We ran PET-MAD-S 1.6+D3(BJ) (machine-learned potential) on rhombohedral Ga2SeS (R3m, rhombohedral) and found that its formation energy is -0.8 eV atom⁻¹.
We ran r2SCAN on Pt2AgCu5 (I4/mmm) and found that its formation energy is -0.1 eV atom⁻¹.
We ran PET-OMAD-S (machine-learned potential) on tetragonal Al2InP2As (I-4m2, tetragonal) and found that its formation energy is -0.4 eV atom⁻¹.
We ran r2SCAN on Ba2Ag (I4/mcm) and found that its formation energy is -0.1 eV atom⁻¹.
When cubic AlPt2Ti (Fm-3m, cubic) is calculated with RPA@r²SCAN (remark: doubtful: it includes the strain energy of another functional's geometry), the formation energy is -0.9 eV atom⁻¹.
We ran r2SCAN on monoclinic CaSr2Ba3Si2Cl4 (C2, monoclinic) and found that its formation energy is -1.6 eV atom⁻¹.
We ran LDA on hexagonal Zr2OS (P6_3/mmc, hexagonal) and found that its formation energy is -2.3 eV atom⁻¹.
We ran r2SCAN on ScHfSbO6 (P312) and found that its formation energy is -2.9 eV atom⁻¹.
We ran HSE06 on orthorhombic MoTiSi (Ima2, orthorhombic) (remark: doubtful: it includes the strain energy of another functional's geometry) and found that its formation energy is -0.6 eV atom⁻¹.
We ran LDA on tetragonal Ge2W (I4/mmm, tetragonal) and found that its formation energy is 0.0 eV atom⁻¹.
We ran WC on rhombohedral HgCa2O3 (R-3m, rhombohedral) and found that its formation energy is -2.3 eV atom⁻¹.
We ran r2SCAN on HfZrInN (P-3m1) and found that its formation energy is -1.2 eV atom⁻¹.
We ran HSE06 on tetragonal Hg2BeMgS4 (I-42m, tetragonal) and found that its formation energy is -0.7 eV atom⁻¹.
We ran r²SCAN+rVV10 on rhombohedral CrZnO3 (R-3, rhombohedral) and found that its formation energy is -2.0 eV atom⁻¹.
We ran r2SCAN on Na5LiCl3Br3 (P1) and found that its formation energy is -1.9 eV atom⁻¹.
We ran LDA on orthorhombic HgCd4Se2Te3 (Imm2, orthorhombic) and found that its formation energy is -0.4 eV atom⁻¹.
We ran vdW-DF-cx on tetragonal CuCaSrBa2 (P4/mmm, tetragonal) and found that its formation energy is 0.1 eV atom⁻¹.
We ran HSE06 on cubic Cu3Ti (Fm-3m, cubic) and found that its formation energy is 0.0 eV atom⁻¹.
When In4AlAsSb4 (R3m) is calculated with SOGGA, the formation energy is 0.0 eV atom⁻¹.
We ran SCAN on cubic Mg3BeTe4 (P-43m, cubic) (remark: doubtful: it includes the strain energy of another functional's geometry) and found that its formation energy is -0.8 eV atom⁻¹.
When TaNbAs2O10 (Amm2) is calculated with HSE06, the formation energy is -1.9 eV atom⁻¹.
When Li2HgSnSSe3 (Cm) is calculated with LDA (remark: doubtful: it includes the strain energy of another functional's geometry), the formation energy is -0.7 eV atom⁻¹.
We ran r2SCAN on orthorhombic Pt2Nb (Immm, orthorhombic) and found that its formation energy is -0.8 eV atom⁻¹.
We ran OFR2 on hexagonal NiCo2Mo3 (P-6m2, hexagonal) and found that its formation energy is 0.2 eV atom⁻¹.